We ran GGA-PBEsol on the (11-20) facet of trigonal SrCa2N2 (P-3m1) (5.9 Å slab) and found that its CBM depth below vacuum is 2.37 eV.
We ran HSEsol+SOC on the (0 0 1) facet of orthorhombic Ba2SrS3 (Immm) (13.2 Å slab) and found that its CBM depth below vacuum is 1.44 eV.
We ran r²SCAN on the (11-20) facet of rhombohedral BaTiF6 (R-3m) (7.4 Å slab) and found that its CBM depth below vacuum is 4.32 eV.
When the (010) surface of In2Al3P4Sb (Cm) (6.1 Å film) is calculated with HSE, the CBM depth below vacuum is 4.71 eV.